| Crystal | Space group | Functional | Result |
|---|---|---|---|
| hexagonal BaSrGa2Ge2 | P63/mmc, No. 194 | r²SCAN | resistivity times mean free path along worst axis 25.2 ×10⁻¹⁶ Ω m² |
| monoclinic Li4SnVO6 | C2, No. 5 | r2SCAN+U | mean electron effective mass 6.10 m_e |
| orthorhombic ordered TiGa0.75Al0.25 | Pmmm, No. 47 | r²SCAN | nearest neighbours (Ga–Al) 2.78 Å; nearest neighbours (Ti–Ti) 2.78 Å; nearest neighbours (Ti–Ga) 2.79 Å |
| orthorhombic C4H11Br2N | Pnma, No. 62 | r2SCAN+rVV10 shifted to the HSE06 gap | refractive index at long wavelengths 1.68; electronic permittivity 2.82; refractive index at 589 nm 1.71; birefringence at long wavelengths 0.139; birefringence at 589 nm 0.158; Abbe number 37 |
| monoclinic Zn2RhF8 | C2/m, No. 12 | r²SCAN | Curie temperature 3.6 K; mean field temperature 5.5 K; Curie Weiss temperature 5.5 K; magnon bandwidth 5.9 meV; spin wave stiffness 11 meV Å²; exchange stiffness 0.03 pJ/m |
| hexagonal Hf3NiCu2Zn3 | P-62m, No. 189 | r²SCAN | mean Bader basin volume (Hf) 14.4 Å³; mean Bader basin volume (Ni) 15.1 Å³; mean Bader basin volume (Cu) 17.6 Å³; mean Bader basin volume (Zn) 15.2 Å³ |
| Zr4O | Cmce | r²SCAN | mean Bader basin volume (Zr) 21.4 Å³; mean Bader basin volume (O) 10.3 Å³ |
| Rb3Y2BiSe6 | C2/m | HSE06 | theoretical band gap 3.23 eV |
| TaMnB | P-62m | r²SCAN | electrons per atom (filled shells, Ta 5d) 3.9; band centre from the Fermi level (filled shells, Ta 5d) -3.04 eV; electrons per atom (filled shells, Mn 3d) 5.9; band centre from the Fermi level (filled shells, Mn 3d) -1.75 eV; electrons per atom (filled shells, B 2p) 2.7; band centre from the Fermi level (filled shells, B 2p) -3.52 eV |
| monoclinic Y4AsTeSe2 | P2/m, No. 10 | r2SCAN+rVV10 | absorption of a small sphere in water (400 to 700 nm) 23 μm²/μm³; absorption of a small sphere in water (700 to 1350 nm) 16 μm²/μm³ |
| orthorhombic Li2FeBr4 | Cmmm, No. 65 | r2SCAN+U | mean Bader charge (Li) 0.91 e; mean Bader charge (Fe) 1.25 e; mean Bader charge (Br) -0.77 e |
| rhombohedral Sc2CBr2 | R-3m, No. 166 | r2SCAN+rVV10 | formation energy -1.53 eV/atom |